DFT results

α-quartz SiO2(0001) with 9.7 geminal silanols per nm², etch step (*O)2SiF(OH) + HF(g) + H2O(g) → (*O)2SiF2 + H2O(g) + H2O(g) (HF replacing OH, with H2O as the proton's relay), 1.44 nm² cell; RPBE//r2SCAN+rVV10 (remark: not checked against measurements); energy of co-adsorption of both molecules prior to reaction (exothermic negative): -0.53 eV; energy of the separated products relative to the separated reactants: -0.08 eV; adsorbed product complex energy with respect to the isolated reactants: -0.49 eV; combined desorption energy of the two volatile products: 0.41 eV
bare β-Ga2O3(010), Cl atom (bonded to 2 Ga of the surface; one of 2 alike) of reacted Si2Cl6 (split into Cl4Si2 (on O) and 2 × Cl (on Ga)), coverage 0.73 per nm²; HSE06 ΔSCF on r2SCAN+rVV10 geometries (remark: not checked against measurements; the surface is metastable, as it has a lower form; other products may be lower); Cl 2p3/2 binding energy shift relative to Cl bonded to Si in gas-phase Si$_{2}$Cl$_{6}$: -1.17 eV
amorphous 3:1:1 indium-gallium-zinc oxide, In atom (bonded to 5 O at 2.06 to 2.17 Å), quenched, defect-free, sample ID 5; r2SCAN with semicore states (remark: such values missed their lab check, which had only other elements; a learned potential made the glass; the sign means little, as η is near 1); ¹¹⁵In NQCC (C_Q): -206 MHz
initially bare amorphous HfO2, then modified (O replaced by 2 Br: 2.5 per nm²), recoil ejection of Hf from the surface, kick along the outward normal to the Hf atom, which has 3 Hf-O and 4 Hf-Br bonds to the surface and lies 1.62 Å below the highest atom, 1.19 nm² cell at 0 K, one trajectory after a recoil of 12.24 eV, the departing fragment being the kicked atoms with any ligands that hung on them, less any that have broken away; r2SCAN molecular dynamics (remark: may be off, as the trajectory didn't conserve energy well; a learned potential made the glass); peak binding force on the escaping fragment: 7.94 eV/Å; Δz at F$_{max}$ for the departing fragment: 0.90 angstrom
reaction Ru(Me-amd)2(CO)2* → Ru(CH3NC(CH3)NCH2)(Me-amd)(CO)2* + H* on Ru(0001) precovered with 23.9 B per nm², 1.59 nm² cell, Me-amd: N,N'-dimethylacetamidinate; r2SCAN+rVV10//rev-vdW-DF2 (remark: the same calculation in rev-vdW-DF2 missed its lab check on clean surfaces' barriers; the surface itself rearranges; the saddle has no imaginary mode on a rigid slab; the search may have missed a lower arrangement of the layer); transition-state energy relative to the adsorbed reactant: 0.82 eV
pristine W(110), F atom (bonded to N; one of 3 alike) of intact adsorbed NF3, adsorbate coverage of 0.88 per nm²; PBEsol ΔSCF on r2SCAN+rVV10 geometries (remark: not checked against measurements; at best metastable, as a reacted form is lower); F 1s BE shift (after adding the work function of the surface without adsorbates, reference: F attached to N in NF$_{3}$ vapor): -3.89 eV
reaction Rh(C2H4)2(acac)* → Rh(C2H4)(acac)* + C2H4* on Rh(211) precovered with 7.9 NH per nm², 1.78 nm² cell, acac: acetylacetonate; harmonic transition-state theory on r2SCAN+rVV10//rev-vdW-DF2 (remark: the same calculation in rev-vdW-DF2 missed its lab check on clean surfaces' barriers; a lower path, on which other bonds change too, may exist; the slab's lower magnetic state isn't used; may be too fast, as any rise to the separated fragments isn't counted); log10 k$_{fwd}$ (s⁻¹) at 200 °C: -5.4; log10 k$_{fwd}$ (s⁻¹) at 300 °C: -1.9; log10 k$_{fwd}$ (s⁻¹) at 400 °C: 0.5; log10 γ (reaction probability per gas-phase collision with the surface, no blocking by the layer, 300 °C): -7.0
cubic AlRu in Pm$\bar{3}$m, Ti_Al-C_i pair, CsCl structure type, 108-site supercell model, r = 4.52 Å, 1 common host neighbor, C next to 2 Al and 4 Ru; PBEsol on rescaled r2SCAN geometries (remark: not checked against measurements); binding energy E$_{b}$ (positive values indicate an attractive interaction): -0.026 eV